Relaxed structures from a DFT study of the reaction Si-Si + H2S → Si-SH + H-Si of one molecule with one Si-Si bond in hydrogenated amorphous silicon carbide (SiC:H) with 42% H (modelled as Si40C44H60)

They can include metastable forms, forms that only their symmetry keeps from distorting, and reference structures, such as a clean host or a free molecule. Many lattices were held, and may come from another functional. Learned potentials proposed many of the starting structures, and made any amorphous part.

A cell of the film with the gas or its products, at a minimum along the reaction's path (44 C, 62 H, 1 S and 40 Si atoms), relaxed in r2SCAN+rVV10:
147
Lattice="11.5108 0.0147 0.3365 0.017 11.3964 0.351 0.337 0.3487 11.2962" pbc="T T T"
C 2.823 0.774 0.299
H 0.632 6.455 0.285
H 7.364 1.212 0.373
Si 1.054 1.446 0.454
H 10.149 3.798 0.459
H 8.9 6.165 0.621
H 6.594 8.01 0.551
C 4.263 3.646 0.667
C 7.97 0.468 0.938
C 11.089 0.309 1.025
H 3.363 4.191 0.972
Si 10.305 8.058 0.981
H 5.302 10.143 1.115
Si 9.543 1.461 1.25
H 6.928 5.323 1.406
C 9.398 6.549 1.522
H 4.831 3.378 1.564
Si 1.63 8.918 1.712
H 10.15 5.792 1.793
C 0.986 2.511 2.007
H 1.718 3.331 2.038
C 5.202 10.502 2.147
H 1.863 5.704 2.204
Si 6.678 0.148 2.306
H 4.655 6.686 2.264
Si 3.524 11.423 2.266
H 6.66 8.453 2.391
H 6.163 1.539 2.511
H 11.51 2.984 2.474
C 7.123 5.181 2.478
C 11.183 8.897 2.453
H 7.698 4.247 2.557
H 9.577 1.97 2.653
Si 2.262 7.047 2.706
H 8.247 8.988 2.793
Si 8.245 6.632 2.947
C 2.713 9.864 2.939
Si 10.972 10.674 2.889
H 6.16 5.02 2.956
H 3.715 2.261 3.079
C 4.131 7.2 3.085
C 7.44 8.316 3.146
Si 4.381 9.107 3.211
C 3.3 1.267 3.284
H 9.593 10.849 3.393
Si 1.45 1.463 3.557
H 11.344 4.937 3.828
C 0.596 11.161 4.037
H 3.798 0.88 4.18
C 1.189 7.715 4.195
Si 10.832 8.081 4.223
H 4.079 4.827 4.262
H 1.84 5.06 4.297
C 7.246 11.008 4.382
C 9.342 6.638 4.47
Si 1.759 9.679 4.507
H 8.28 11.321 4.524
H 6.624 0.236 4.707
H 0.566 3.407 4.653
Si 4.472 6.218 4.677
Si 6.888 9.199 4.74
H 8.484 3.686 4.799
H 6.457 4.875 4.838
H 9.956 2.745 5.036
Si 10.405 5.225 4.953
C 5.038 9.225 4.952
H 9.744 0.418 5.103
C 1.183 2.605 5.07
H 4.815 3.277 5.138
H 2.169 3.076 5.206
Si 1.553 6.194 5.202
C 9.438 3.659 5.343
C 6.238 5.823 5.34
H 4.792 8.25 5.405
H 4.42 0.269 5.781
Si 7.944 6.587 5.819
C 10.557 9.151 5.793
Si 10.971 11.03 5.783
H 5.062 1.619 6.136
S 5.677 2.817 6.064
C 3.157 6.591 6.068
H 5.935 5.503 6.35
C 7.535 8.322 6.297
C 11.443 5.91 6.413
C 2.471 9.784 6.412
Si 4.348 10.203 6.37
H 8.22 11.474 6.553
Si 0.559 2.127 6.793
H 3.401 5.844 6.841
Si 9.041 9.146 6.921
Si 11.355 7.767 7.006
Si 2.279 8.013 7.027
C 11.514 0.34 7.08
Si 9.14 3.766 7.176
C 8.384 5.521 7.39
H 5.363 7.131 7.527
C 8.442 10.893 7.452
Si 0.241 4.907 7.623
H 8.13 2.805 7.701
H 1.697 4.602 7.714
H 7.373 5.223 7.73
Si 6.353 8.21 7.752
H 3.769 0.411 7.932
C 5.46 9.844 7.883
Si 1.503 10.775 7.872
H 6.37 1.029 8.025
C 10.779 3.338 8.029
C 9.969 8.061 8.247
Si 9.949 11.386 8.436
C 2.823 0.32 8.483
H 4.335 3.326 8.516
Si 6.859 11.017 8.459
Si 2.144 2.074 8.598
Si 8.836 6.699 8.785
C 2.695 7.771 8.834
H 4.824 9.816 8.779
H 2.546 6.699 9.03
H 3.762 7.961 8.999
H 11.492 5.773 9.146
C 3.519 3.184 9.237
C 7.291 7.63 9.304
C 0.624 10.043 9.422
H 3.092 4.174 9.452
Si 10.389 9.415 9.456
C 9.898 0.868 9.694
Si 10.649 2.594 9.785
H 6.602 6.908 9.776
C 0.879 2.009 9.937
H 9.32 5.923 9.961
Si 1.669 8.685 10.109
C 7.213 10.622 10.231
H 11.462 6.978 10.504
H 4.769 10.977 10.461
H 5.565 1.89 10.57
Si 3.326 11.187 10.611
Si 7.682 8.868 10.666
H 6.357 11 10.79
Si 11.564 11.686 10.79
Si 4.24 2.519 10.866
C 0.484 7.546 10.932
C 9.477 9.381 11.121
Si 8.764 11.203 11.071
H 8.866 3.652 11.232
C 9.905 3.31 11.347
C 2.74 9.553 11.321
H 5.219 4.689 11.379
H 3.673 8.983 11.497

A cell of the film after the reaction (44 C, 62 H, 1 S and 40 Si atoms), relaxed in r2SCAN+rVV10:
147
Lattice="11.5108 0.0147 0.3365 0.017 11.3964 0.351 0.337 0.3487 11.2962" pbc="T T T"
C 2.897 0.756 0.33
H 7.424 1.212 0.328
Si 1.132 1.458 0.351
H 5.118 4.225 0.522
H 6.658 8.049 0.506
H 8.947 6.158 0.578
C 11.175 0.314 0.911
C 8.043 0.471 0.884
Si 10.361 8.053 0.915
C 4.552 3.482 1.101
H 5.316 10.168 1.089
Si 9.627 1.463 1.161
H 6.948 5.351 1.386
C 9.454 6.549 1.469
H 3.706 4.01 1.553
H 10.209 5.794 1.739
Si 1.689 8.901 1.667
C 1.043 2.52 1.894
H 5.208 3.122 1.894
H 0.066 3.003 2.015
H 1.793 3.321 1.955
C 5.255 10.501 2.133
H 1.913 5.692 2.161
H 4.708 6.658 2.243
Si 6.758 0.126 2.267
Si 3.564 11.4 2.29
C 7.188 5.181 2.444
H 6.68 8.414 2.35
C 11.235 8.886 2.388
H 6.267 1.515 2.51
H 7.775 4.252 2.471
H 9.682 1.979 2.561
Si 2.317 7.032 2.67
H 8.262 8.984 2.726
Si 11.034 10.671 2.78
Si 8.302 6.63 2.9
C 2.768 9.832 2.91
H 6.25 5.002 2.96
C 4.184 7.173 3.065
C 7.473 8.299 3.095
H 3.759 2.218 3.185
Si 4.438 9.082 3.186
C 3.295 1.235 3.317
H 9.646 10.878 3.252
Si 1.437 1.454 3.454
H 11.355 4.941 3.778
C 0.622 11.139 3.952
H 3.71 0.798 4.233
H 4.092 4.781 4.248
C 1.225 7.708 4.151
Si 10.871 8.076 4.165
H 1.87 5.051 4.263
C 7.325 10.975 4.337
H 0.382 3.376 4.378
C 9.375 6.644 4.429
Si 1.803 9.676 4.462
H 8.369 11.258 4.473
H 6.719 0.215 4.665
H 8.44 3.81 4.737
Si 4.5 6.16 4.657
Si 6.931 9.177 4.696
C 0.987 2.622 4.881
H 9.838 2.767 4.93
H 6.447 4.769 4.879
Si 10.427 5.235 4.911
C 5.086 9.219 4.921
H 9.778 0.405 5.025
H 1.929 3.141 5.121
Si 1.593 6.189 5.166
C 9.388 3.701 5.279
C 6.261 5.749 5.335
H 4.827 8.252 5.378
C 10.585 9.135 5.734
Si 10.994 10.992 5.693
H 4.593 0.303 5.753
Si 7.96 6.565 5.777
H 3.705 2.168 5.965
C 3.187 6.604 6.031
C 7.565 8.3 6.253
Si 4.426 10.243 6.323
H 5.95 5.467 6.354
C 11.478 5.905 6.37
C 2.531 9.833 6.374
Si 0.292 2.115 6.53
H 8.265 11.449 6.494
H 3.413 5.857 6.808
Si 9.074 9.124 6.871
C 11.521 0.321 6.993
S 3.949 3.035 6.962
Si 11.401 7.77 6.953
Si 2.331 8.044 6.976
Si 9.083 3.778 7.116
H 1.562 2.321 7.312
C 8.401 5.534 7.369
C 8.478 10.872 7.396
H 5.404 7.119 7.503
H 8.049 2.818 7.59
H 7.385 5.266 7.717
Si 6.388 8.206 7.715
H 1.666 4.584 7.77
C 5.506 9.837 7.848
Si 1.581 10.857 7.826
H 3.896 0.341 7.929
H 6.399 1.032 7.912
C 10.735 3.315 7.924
Si 11.733 4.899 7.909
C 10.018 8.057 8.199
Si 6.894 11.027 8.401
Si 9.979 11.365 8.377
C 2.945 0.4 8.472
Si 2.587 2.246 8.661
H 4.868 9.804 8.742
Si 8.876 6.709 8.755
C 2.752 7.786 8.778
H 3.822 7.967 8.936
H 2.598 6.713 8.97
H 11.37 5.697 9.105
H 4.217 4.106 9.264
C 7.335 7.648 9.266
C 0.698 10.064 9.336
Si 10.456 9.414 9.397
C 9.983 0.865 9.624
Si 10.744 2.581 9.692
C 1.02 2.024 9.781
C 3.505 3.456 9.785
H 6.652 6.929 9.751
H 9.335 5.938 9.943
Si 1.734 8.708 10.045
C 7.282 10.652 10.176
H 2.744 4.093 10.261
H 11.535 6.989 10.418
H 4.848 10.971 10.448
H 5.642 1.931 10.622
Si 7.738 8.894 10.614
Si 3.412 11.208 10.608
Si 11.673 11.698 10.675
H 6.442 11.037 10.755
C 0.541 7.562 10.853
Si 8.844 11.213 11.012
Si 4.378 2.54 11.144
H 8.956 3.641 11.114
C 9.543 9.389 11.06
C 9.995 3.307 11.25
C 2.794 9.564 11.278
H 3.724 8.986 11.443
H 1.039 6.824 11.499
H 10.563 4.15 11.661

A cell of the film with the gas or its products, at a minimum along the reaction's path (44 C, 62 H, 1 S and 40 Si atoms), relaxed in r2SCAN+rVV10:
147
Lattice="11.5108 0.0147 0.3365 0.017 11.3964 0.351 0.337 0.3487 11.2962" pbc="T T T"
C 2.831 0.759 0.282
H 5.465 3.836 0.343
H 0.614 6.496 0.277
H 7.357 1.258 0.4
Si 1.076 1.467 0.44
H 10.164 3.837 0.459
H 6.602 8.084 0.535
H 8.855 6.215 0.619
C 4.663 3.244 0.789
C 7.977 0.509 0.942
C 11.098 0.343 1.013
Si 10.29 8.094 0.972
H 5.327 10.155 1.127
Si 9.558 1.499 1.247
H 3.942 3.919 1.261
H 6.851 5.378 1.471
C 9.374 6.587 1.512
H 5.126 2.652 1.584
Si 1.618 8.924 1.718
H 10.128 5.821 1.757
C 1.032 2.543 1.984
H 1.788 3.342 2.004
H 1.897 5.718 2.219
C 5.22 10.522 2.156
Si 6.71 0.144 2.326
H 4.665 6.717 2.316
Si 3.535 11.435 2.26
H 11.568 3.046 2.441
H 6.605 8.396 2.406
C 11.18 8.918 2.447
H 7.754 4.266 2.485
C 7.14 5.178 2.511
H 6.223 1.527 2.608
H 9.604 2.01 2.649
Si 2.286 7.067 2.725
H 8.184 8.99 2.76
C 2.719 9.88 2.925
Si 10.978 10.703 2.873
Si 8.245 6.64 2.959
H 3.741 2.261 3.128
H 6.225 4.952 3.054
C 4.144 7.217 3.144
C 7.404 8.304 3.148
Si 4.385 9.129 3.23
C 3.308 1.268 3.29
H 9.599 10.881 3.368
Si 1.463 1.493 3.544
H 11.363 4.981 3.823
C 0.598 11.197 4.018
H 3.783 0.855 4.188
C 1.189 7.752 4.195
Si 10.83 8.114 4.215
H 4.07 4.816 4.331
H 1.851 5.098 4.312
C 7.286 10.989 4.39
C 9.344 6.662 4.474
Si 1.767 9.728 4.493
H 8.329 11.275 4.526
H 0.585 3.443 4.64
H 6.679 0.225 4.719
Si 4.471 6.207 4.722
Si 6.881 9.197 4.744
H 8.513 3.731 4.774
H 9.976 2.78 5.036
H 6.412 4.792 4.978
Si 10.423 5.262 4.95
C 5.035 9.281 4.966
H 9.753 0.47 5.085
C 1.198 2.638 5.057
H 2.188 3.102 5.187
Si 1.559 6.234 5.21
C 9.456 3.696 5.336
C 6.232 5.782 5.412
H 4.748 8.322 5.429
H 4.502 0.376 5.831
Si 7.945 6.589 5.833
C 10.546 9.195 5.77
Si 10.973 11.072 5.767
C 3.152 6.64 6.087
C 7.533 8.328 6.296
H 5.927 5.541 6.445
C 11.449 5.952 6.413
C 2.482 9.861 6.388
Si 4.371 10.3 6.37
H 8.234 11.506 6.532
Si 0.573 2.166 6.782
H 3.372 5.921 6.892
Si 9.039 9.178 6.903
Si 11.361 7.823 6.978
Si 2.26 8.09 6.983
C 11.515 0.383 7.067
Si 9.152 3.802 7.169
C 8.414 5.554 7.41
C 8.449 10.927 7.433
H 8.115 2.842 7.649
Si 0.246 4.947 7.62
H 5.359 7.169 7.572
H 1.702 4.636 7.715
H 7.409 5.266 7.774
Si 6.358 8.247 7.756
H 3.779 0.439 7.935
H 6.361 1.077 7.931
C 5.473 9.884 7.879
Si 1.505 10.822 7.859
C 10.789 3.372 8.021
C 9.993 8.116 8.23
Si 6.861 11.07 8.43
Si 9.948 11.434 8.422
C 2.832 0.349 8.484
Si 2.16 2.108 8.598
H 4.343 3.437 8.562
Si 8.875 6.755 8.78
C 2.663 7.873 8.782
H 4.846 9.873 8.781
H 3.715 8.158 8.881
H 2.631 6.792 8.976
H 11.499 5.808 9.146
C 3.53 3.223 9.271
C 7.332 7.687 9.289
Si 10.388 9.469 9.445
C 0.617 10.098 9.411
H 3.076 4.187 9.54
C 9.901 0.918 9.681
H 6.684 6.927 9.748
Si 10.662 2.636 9.779
C 0.89 2.045 9.929
H 9.353 5.994 9.968
Si 1.633 8.721 10.089
C 7.217 10.686 10.209
H 5.511 1.688 10.319
Si 11.547 0.331 10.427
H 11.427 6.988 10.503
H 4.522 7.643 10.515
H 4.741 10.878 10.468
Si 7.692 8.93 10.65
Si 3.31 11.172 10.606
Si 4.308 2.42 10.813
H 6.356 11.052 10.77
C 0.459 7.571 10.91
S 4.753 6.43 11.029
C 9.481 9.437 11.112
Si 8.765 11.26 11.06
H 8.881 3.695 11.229
C 9.919 3.35 11.345
H 3.449 6.22 11.285
C 2.689 9.565 11.324
H 3.625 9.017 11.529

A cell of the film with the gas or its products, at a minimum along the reaction's path (44 C, 62 H, 1 S and 40 Si atoms), relaxed in r2SCAN+rVV10:
147
Lattice="11.5108 0.0147 0.3365 0.017 11.3964 0.351 0.337 0.3487 11.2962" pbc="T T T"
C 2.824 0.769 0.285
H 5.427 3.873 0.285
H 0.625 6.499 0.274
H 7.352 1.257 0.396
Si 1.067 1.472 0.442
H 10.155 3.838 0.46
H 5.175 6.019 0.498
H 6.598 8.071 0.53
H 8.864 6.216 0.617
C 4.633 3.293 0.762
C 7.97 0.51 0.943
C 11.091 0.345 1.016
Si 10.289 8.095 0.977
H 5.314 10.161 1.126
Si 9.55 1.5 1.249
H 3.894 3.977 1.194
H 6.987 5.264 1.435
C 9.374 6.587 1.516
H 5.101 2.741 1.581
Si 1.608 8.931 1.721
H 10.129 5.824 1.764
C 1.021 2.547 1.988
H 1.773 3.349 2.006
H 1.871 5.717 2.23
C 5.21 10.525 2.156
Si 6.698 0.152 2.324
H 4.662 6.719 2.333
Si 3.526 11.442 2.262
H 11.555 3.046 2.445
H 6.6 8.408 2.405
C 7.131 5.178 2.521
C 11.17 8.924 2.453
H 6.206 1.536 2.593
H 9.593 2.011 2.651
H 7.684 4.239 2.664
Si 2.271 7.066 2.714
H 8.181 8.995 2.758
C 2.71 9.887 2.929
Si 10.97 10.707 2.878
H 6.148 5.057 2.972
Si 8.242 6.648 2.958
H 3.729 2.273 3.122
C 4.129 7.224 3.147
C 7.4 8.311 3.146
Si 4.375 9.137 3.233
C 3.302 1.278 3.29
H 9.591 10.889 3.374
Si 1.455 1.498 3.547
H 11.357 4.984 3.825
C 0.591 11.201 4.023
H 3.78 0.87 4.189
C 1.185 7.756 4.198
Si 10.826 8.118 4.219
H 4.061 4.822 4.332
H 1.846 5.1 4.318
C 7.274 10.999 4.388
C 9.336 6.664 4.475
Si 1.759 9.729 4.498
H 8.315 11.29 4.527
H 0.58 3.448 4.645
H 6.663 0.231 4.719
Si 4.461 6.213 4.728
Si 6.875 9.204 4.744
H 8.508 3.731 4.779
H 6.412 4.806 4.929
H 9.972 2.782 5.036
Si 10.418 5.266 4.952
C 5.029 9.285 4.967
H 9.744 0.47 5.09
C 1.191 2.641 5.061
H 2.181 3.103 5.193
Si 1.553 6.239 5.211
C 9.453 3.697 5.338
C 6.228 5.782 5.396
H 4.745 8.325 5.429
H 4.497 0.377 5.835
Si 7.937 6.591 5.831
C 10.542 9.197 5.775
Si 10.965 11.074 5.771
C 3.146 6.642 6.092
C 7.528 8.332 6.293
H 5.929 5.505 6.421
C 11.443 5.956 6.416
C 2.477 9.861 6.394
Si 4.364 10.301 6.373
H 8.223 11.504 6.537
Si 0.563 2.167 6.785
H 3.365 5.919 6.894
Si 9.033 9.178 6.906
Si 11.359 7.825 6.982
Si 2.258 8.09 6.994
C 11.507 0.384 7.071
Si 9.145 3.803 7.17
C 8.406 5.555 7.407
C 8.439 10.925 7.438
H 8.106 2.843 7.647
Si 0.238 4.949 7.622
H 5.362 7.161 7.565
H 1.693 4.636 7.716
H 7.4 5.269 7.771
Si 6.355 8.245 7.753
H 3.771 0.444 7.937
H 6.35 1.073 7.939
C 5.463 9.879 7.882
Si 1.498 10.824 7.863
C 10.78 3.374 8.024
C 9.989 8.116 8.232
Si 6.851 11.066 8.436
Si 9.94 11.432 8.426
C 2.824 0.353 8.486
Si 2.15 2.111 8.598
H 4.335 3.43 8.554
Si 8.869 6.754 8.779
C 2.655 7.855 8.796
H 4.833 9.862 8.783
H 3.716 8.097 8.909
H 2.564 6.775 8.975
H 11.492 5.81 9.148
C 3.523 3.224 9.266
C 7.33 7.687 9.286
Si 10.383 9.467 9.448
C 0.611 10.096 9.413
H 3.073 4.189 9.535
C 9.893 0.917 9.685
H 6.664 6.942 9.745
Si 10.653 2.636 9.782
C 0.881 2.047 9.931
H 9.345 5.989 9.966
Si 1.63 8.721 10.097
C 7.209 10.682 10.215
H 5.509 1.701 10.335
Si 11.541 0.331 10.43
H 11.424 6.993 10.509
H 4.732 10.887 10.47
Si 7.691 8.925 10.645
Si 3.301 11.181 10.608
H 4.807 7.749 10.663
Si 4.296 2.429 10.813
H 6.349 11.047 10.777
S 4.484 6.48 10.94
C 0.456 7.574 10.918
C 9.475 9.435 11.116
Si 8.758 11.258 11.063
H 8.872 3.695 11.231
C 9.91 3.351 11.346
C 2.676 9.58 11.328
H 3.605 9.025 11.534

A cell of the film with the gas or its products, at a minimum along the reaction's path (44 C, 62 H, 1 S and 40 Si atoms), relaxed in r2SCAN+rVV10:
147
Lattice="11.5108 0.0147 0.3365 0.017 11.3964 0.351 0.337 0.3487 11.2962" pbc="T T T"
C 2.901 0.791 0.249
H 7.397 1.254 0.384
Si 1.125 1.483 0.417
C 5.157 3.139 0.416
H 10.192 3.836 0.457
H 6.583 8.12 0.518
H 4.138 5.775 0.624
H 8.841 6.243 0.607
H 6.012 2.577 0.798
C 8.004 0.499 0.93
S 2.872 5.397 0.864
C 11.139 0.347 0.996
Si 10.278 8.114 0.951
H 5.326 10.092 1.103
Si 9.588 1.497 1.231
H 4.655 3.605 1.263
H 6.869 5.348 1.474
C 9.371 6.604 1.498
H 2.024 7.608 1.462
H 10.136 5.844 1.719
Si 1.568 9.034 1.742
C 1.059 2.539 1.969
H 1.814 3.338 1.97
H 0.081 3.023 2.083
C 5.228 10.458 2.133
Si 3.574 11.427 2.223
Si 6.711 0.111 2.296
H 0.897 6.064 2.344
H 4.685 6.675 2.381
H 6.583 8.343 2.41
C 11.178 8.934 2.438
H 6.176 1.48 2.548
H 7.79 4.251 2.479
C 7.167 5.156 2.514
H 9.632 2.001 2.636
Si 2.223 6.676 2.691
H 8.152 8.974 2.723
C 2.718 9.876 2.904
Si 10.992 10.732 2.87
H 3.775 2.26 3.013
Si 8.261 6.632 2.956
H 6.26 4.918 3.064
C 7.395 8.281 3.141
C 3.35 1.273 3.241
C 4.086 7.161 3.161
Si 4.355 9.076 3.219
H 9.613 10.896 3.363
Si 1.503 1.509 3.523
H 11.363 4.904 3.825
H 2.001 5.398 4.029
C 0.623 11.218 4.015
H 3.855 0.905 4.142
C 1.207 7.863 4.153
Si 10.843 8.138 4.214
H 4.086 4.783 4.407
C 7.286 10.976 4.366
C 9.373 6.663 4.465
Si 1.775 9.731 4.495
H 8.331 11.256 4.503
H 0.645 3.479 4.606
H 6.683 0.22 4.692
Si 4.485 6.189 4.747
Si 6.876 9.187 4.728
H 8.518 3.731 4.788
Si 10.44 5.248 4.937
C 5.027 9.261 4.948
C 1.252 2.673 5.035
H 9.981 2.781 5.046
H 6.434 4.794 4.974
H 9.767 0.484 5.068
H 2.246 3.13 5.174
Si 1.58 6.389 5.173
C 9.461 3.695 5.349
C 6.256 5.784 5.409
H 4.753 8.312 5.436
H 4.512 0.376 5.788
Si 7.969 6.595 5.828
C 10.556 9.216 5.773
Si 10.991 11.094 5.758
C 3.164 6.637 6.09
C 7.543 8.333 6.284
Si 4.382 10.304 6.349
H 5.957 5.541 6.442
C 11.504 5.955 6.363
C 2.501 9.861 6.395
H 8.248 11.517 6.509
Si 0.606 2.192 6.759
H 3.301 5.877 6.874
Si 9.043 9.193 6.893
C 11.538 0.409 7.05
Si 11.373 7.837 6.977
Si 2.309 8.096 7.032
Si 9.174 3.811 7.18
C 8.428 5.561 7.407
C 8.463 10.942 7.413
H 5.356 7.183 7.537
Si 0.281 4.971 7.599
H 8.147 2.854 7.689
H 1.732 4.675 7.734
Si 6.358 8.256 7.739
H 7.422 5.262 7.755
Si 1.524 10.839 7.848
H 3.8 0.447 7.913
H 6.377 1.092 7.871
C 5.486 9.897 7.851
C 10.824 3.397 8.009
C 9.984 8.117 8.22
Si 6.871 11.089 8.399
Si 9.967 11.45 8.402
C 2.855 0.368 8.467
H 4.317 3.522 8.503
Si 2.183 2.129 8.575
Si 8.86 6.761 8.786
C 2.705 7.846 8.838
H 4.856 9.881 8.751
H 2.583 6.773 9.041
H 3.765 8.062 9.022
H 11.488 5.859 9.093
C 3.537 3.263 9.233
C 7.304 7.689 9.29
Si 10.396 9.48 9.425
C 0.629 10.104 9.383
H 3.072 4.195 9.583
C 9.923 0.933 9.663
Si 10.694 2.649 9.767
H 6.619 6.972 9.774
C 0.919 2.048 9.911
H 5.402 1.516 9.976
H 9.346 6.003 9.972
Si 1.637 8.733 10.095
C 7.221 10.717 10.183
Si 11.572 0.338 10.406
H 11.381 7.076 10.437
H 4.74 10.782 10.447
Si 7.678 8.955 10.629
Si 3.336 11.182 10.585
Si 4.409 2.382 10.669
H 6.362 11.09 10.741
C 0.423 7.607 10.877
Si 8.778 11.273 11.032
H 5.88 4.288 11.067
C 9.474 9.454 11.086
H 8.909 3.699 11.219
C 9.946 3.354 11.335
C 2.654 9.615 11.336
H 0.902 6.833 11.486
H 3.581 9.041 11.532

A cell of the film after the reaction (44 C, 62 H, 1 S and 40 Si atoms), relaxed in r2SCAN+rVV10:
147
Lattice="11.5108 0.0147 0.3365 0.017 11.3964 0.351 0.337 0.3487 11.2962" pbc="T T T"
C 2.901 0.792 0.25
H 7.398 1.252 0.382
Si 1.124 1.483 0.418
C 5.158 3.145 0.413
H 10.192 3.835 0.457
H 6.585 8.119 0.518
H 8.841 6.244 0.606
H 6.04 2.596 0.75
H 4.137 5.748 0.655
C 8.004 0.498 0.929
S 2.867 5.378 0.887
C 11.138 0.346 0.995
Si 10.28 8.113 0.95
H 5.324 10.092 1.103
Si 9.588 1.496 1.23
H 4.673 3.573 1.289
H 6.882 5.334 1.471
C 9.372 6.604 1.497
H 2.029 7.606 1.465
H 10.136 5.843 1.718
Si 1.57 9.032 1.743
C 1.055 2.537 1.97
H 1.807 3.339 1.972
H 0.075 3.018 2.084
C 5.228 10.459 2.133
Si 3.574 11.428 2.223
Si 6.71 0.112 2.293
H 0.885 6.077 2.347
H 4.682 6.679 2.38
H 6.575 8.335 2.413
C 11.18 8.933 2.437
H 6.175 1.483 2.542
H 7.79 4.246 2.497
C 7.17 5.154 2.516
H 9.631 1.999 2.636
Si 2.219 6.673 2.697
H 8.143 8.975 2.714
C 2.718 9.877 2.904
Si 10.993 10.73 2.869
H 3.771 2.262 3.011
Si 8.262 6.632 2.955
H 6.258 4.924 3.061
C 7.392 8.28 3.139
C 3.349 1.275 3.241
C 4.085 7.163 3.161
Si 4.355 9.077 3.219
H 9.613 10.892 3.362
Si 1.502 1.509 3.523
H 11.361 4.9 3.824
H 2.001 5.402 4.024
C 0.623 11.217 4.015
H 3.855 0.909 4.142
C 1.208 7.866 4.154
Si 10.844 8.138 4.213
H 4.087 4.784 4.404
C 7.286 10.977 4.364
C 9.374 6.664 4.464
Si 1.776 9.732 4.496
H 8.331 11.258 4.501
H 0.645 3.479 4.606
H 6.684 0.221 4.691
Si 4.486 6.19 4.745
Si 6.876 9.188 4.727
H 8.517 3.731 4.789
Si 10.439 5.248 4.936
C 5.028 9.262 4.948
C 1.252 2.673 5.035
H 9.981 2.781 5.045
H 6.435 4.794 4.974
H 9.767 0.485 5.068
H 2.246 3.129 5.174
Si 1.58 6.392 5.173
C 9.461 3.695 5.349
C 6.257 5.784 5.408
H 4.754 8.313 5.435
H 4.512 0.377 5.789
Si 7.969 6.595 5.826
C 10.555 9.216 5.772
Si 10.99 11.094 5.758
C 3.165 6.637 6.089
C 7.543 8.334 6.282
Si 4.382 10.305 6.349
H 5.958 5.542 6.442
C 11.505 5.954 6.361
C 2.502 9.861 6.396
H 8.248 11.516 6.509
Si 0.606 2.192 6.759
H 3.301 5.876 6.872
Si 9.043 9.193 6.893
C 11.539 0.41 7.05
Si 11.373 7.837 6.975
Si 2.31 8.097 7.032
Si 9.173 3.811 7.18
C 8.429 5.561 7.406
C 8.463 10.942 7.413
H 5.356 7.184 7.536
Si 0.281 4.972 7.598
H 8.147 2.855 7.689
H 1.732 4.676 7.734
Si 6.359 8.256 7.738
H 7.422 5.263 7.754
Si 1.525 10.84 7.848
H 3.8 0.448 7.914
H 6.378 1.093 7.872
C 5.487 9.898 7.851
C 10.823 3.397 8.009
C 9.985 8.116 8.219
Si 6.872 11.089 8.4
Si 9.968 11.45 8.401
C 2.855 0.369 8.467
H 4.316 3.524 8.504
Si 2.183 2.13 8.575
Si 8.86 6.761 8.785
C 2.708 7.848 8.838
H 4.857 9.881 8.751
H 2.589 6.774 9.043
H 3.767 8.067 9.021
H 11.486 5.861 9.09
C 3.536 3.264 9.234
C 7.305 7.689 9.288
Si 10.397 9.48 9.424
C 0.63 10.104 9.383
H 3.069 4.196 9.583
C 9.924 0.932 9.663
Si 10.694 2.648 9.767
H 6.62 6.972 9.773
C 0.919 2.048 9.912
H 5.4 1.518 9.975
H 9.346 6.002 9.971
Si 1.639 8.733 10.095
C 7.222 10.716 10.182
Si 11.573 0.338 10.406
H 11.385 7.073 10.438
H 4.741 10.784 10.448
Si 7.68 8.955 10.629
Si 3.336 11.183 10.585
Si 4.408 2.384 10.67
H 6.362 11.088 10.741
C 0.426 7.606 10.876
Si 8.779 11.272 11.032
H 5.839 4.322 11.076
C 9.475 9.454 11.085
H 8.909 3.699 11.22
C 9.946 3.353 11.335
C 2.655 9.616 11.337
H 0.905 6.834 11.489
H 3.582 9.041 11.532
